According to DFT-PBEsol, boundary diffusion of Sn in hcp Ru along the (10-12)[1-210] symmetric tilt boundary (remark: the same calculation in r2SCAN missed its lab check) has a migration energy of the substitutional tin–ruthenium vacancy complex along [1-210] of 2.85 eV and a migration energy of the substitutional tin–ruthenium vacancy complex along [10-1-1] of 3.41 eV.